DFT results

According to MACE-MPA-0 (machine-learned potential), Sc3C2 (#164) (at 5 GPa) has a cell volume per atom of 15.1 Å³ per atom.

At the PET-OMAD-S (machine-learned potential) level, ordered Si0.5Sn0.5 (#51) shows a modulus of rigidity (Hill average) of 25.04 GPa, a Hill-averaged Young's modulus of 65.71 GPa, a νH of 0.312, an empirical-model Hv of 3.781 GPa, a longitudinal wave speed cL in a polycrystal of 4.477 km s⁻¹ and an isotropic aggregate VS of 2.340 km s⁻¹.